Simulation summary

At the r2SCAN+rVV10 level, Cu₅PdCl₁₂ in P-1 shows a DOS effective mass md* of the conduction band of 11 m0, an effective density of states for electrons at T = 300 K of 9.8e+20 per cm³, an energy offset of the next same-spin conduction band of 0.07 eV, a mh of 46 m0, a mdh* of 17 m0 and an effective density of states in the valence band at 300 K of 1.8e+21 per cm³.

At the r2SCAN+rVV10 level, KAgPuCl₅ in C2/c shows a DOS effective mass md* of the conduction band of 11 m0, an effective density of states for electrons at T = 300 K of 8.9e+20 per cm³, an energy offset of the next same-spin conduction band of 0.00 eV, an energy distance to the bottom of the conduction band of opposite spin of 1.60 eV, a mdh* of 25 m0 and an effective density of states in the valence band at 300 K of 3.1e+21 per cm³.

At the r2SCAN+U level, Rb₃SrMn₂F₉ in P-3m1 shows a DOS effective mass md* of the conduction band of 0.50 m0, an effective density of states for electrons at T = 300 K of 8.8e+18 per cm³, an energy offset of the next same-spin conduction band of 1.54 eV, a mdh* of 48 m0, an effective density of states in the valence band at 300 K of 8.3e+21 per cm³ and a separation of the two highest valence bands in the VBM spin channel of 0.00 eV.

According to r2SCAN+rVV10, La₃Te₄Br in Pnma has a DOS effective mass md* of the conduction band of 0.51 m0, an effective density of states for electrons at T = 300 K of 9.1e+18 per cm³, an energy separation between the two lowest conduction bands of 0.25 eV, a mh of 0.70 m0, a mdh* of 0.88 m0 and an effective density of states in the valence band at 300 K of 2.1e+19 per cm³.

According to r2SCAN+rVV10, C₉H₆O in P2₁2₁2₁ has a DOS effective mass md* of the conduction band of 5.8 m0, an effective density of states for electrons at T = 300 K of 3.5e+20 per cm³, an energy separation between the two lowest conduction bands of 0.00 eV, a mh of 1.6 m0, a mdh* of 4.4 m0 and an effective density of states in the valence band at 300 K of 2.3e+20 per cm³.

At the r2SCAN+rVV10 level, Cs2(SeH)I in P21/m shows a DOS effective mass md* of the conduction band of 0.54 m0, an effective density of states for electrons at T = 300 K of 1e+19 per cm³, an energy separation between the two lowest conduction bands of 0.37 eV, a mh of 3.2 m0, a mdh* of 5.0 m0 and an effective density of states in the valence band at 300 K of 2.8e+20 per cm³.

According to r2SCAN+rVV10, Cs₃RbAu₂As₂ in Pm has a DOS effective mass md* of the conduction band of 0.40 m0, an effective density of states for electrons at T = 300 K of 6.3e+18 per cm³, an energy separation between the two lowest conduction bands of 0.77 eV, a mh of 1.5 m0, a mdh* of 1.5 m0 and an effective density of states in the valence band at 300 K of 4.5e+19 per cm³.

At the r2SCAN+U level, Na6MnF8 in Fm-3m shows a DOS effective mass md* of the conduction band of 0.36 m0, an effective density of states for electrons at T = 300 K of 5.5e+18 per cm³, an energy offset of the next same-spin conduction band of 4.30 eV, an energy distance to the bottom of the conduction band of opposite spin of 0.27 eV, a mh of 18 m0 and a mdh* of 19 m0.

At the r2SCAN meta-GGA level, CaAuF₆ in P-1 shows a DOS effective mass md* of the conduction band of 20 m0, an effective density of states for electrons at T = 300 K of 2.2e+21 per cm³, an energy offset of the next same-spin conduction band of 0.39 eV, a mh of 2.7 m0, a mdh* of 17 m0 and an effective density of states in the valence band at 300 K of 1.7e+21 per cm³.

At the r2SCAN meta-GGA level, sulfoapatite Ba₁₀(PO₄)₆S shows a DOS effective mass md* of the conduction band of 1.4 m0, an effective density of states for electrons at T = 300 K of 4.2e+19 per cm³, an energy separation between the two lowest conduction bands of 1.44 eV, a mh of 17 m0, a mdh* of 12 m0 and an effective density of states in the valence band at 300 K of 1.1e+21 per cm³.

At the r2SCAN meta-GGA level, TaO₂F in Imma shows a DOS effective mass md* of the conduction band of 1.4 m0, an effective density of states for electrons at T = 300 K of 4.3e+19 per cm³, an energy separation between the two lowest conduction bands of 0.08 eV, a mh of 1.5 m0, a mdh* of 4.9 m0 and an effective density of states in the valence band at 300 K of 2.7e+20 per cm³.

According to r2SCAN+rVV10, Bi₂Se₂ICl in P3m1 has a DOS effective mass md* of the conduction band of 0.70 m0, an effective density of states for electrons at T = 300 K of 1.5e+19 per cm³, an energy separation between the two lowest conduction bands of 0.77 eV, a mh of 1.6 m0, a mdh* of 6.1 m0 and an effective density of states in the valence band at 300 K of 3.8e+20 per cm³.